Calculations on the (151) surface of ScGaGe (Cmcm) with r2SCAN yield a vacuum work function of 4.0 eV. Calculations on WNaS4 (P2) with HSE06 yield a calculated min. direct gap of 2.30 eV and a calculated band-gap energy (incl. SOC) of 2.08 eV. With PBEsol, we obtain for NaCu4Cd7 (P4/mbm) a mean atomic volume of 18 A^3/atom. Calculations on Cu2HfI6 (P1) with r2SCAN yield a high-frequency dielectric constant ε∞ (r2SCAN) of 5.07. Calculations on Al5Mn8MgS (I4/mmm) with r2SCAN yield a heat of formation of -0.3 eV/atom. With PBEsol, we obtain for SrBaGeO4 (P212121) a net spin moment of 0.0 μ_B/atom. With r2SCAN, we obtain for Hf3Sb2 (I4/mmm) a D_calc of 11.28 g cm⁻³, a decomposition energy ΔEd (compound minus competing phases) of 163 meV per atom, an E_coh per atom of 5.24 eV/atom and an electronic density of states at the Fermi level N(EF) of 0.42 per eV per atom. Calculations on V3Hf2KO12 (R-3c) with r2SCAN yield a net spin moment of 0.0 μ_B/atom.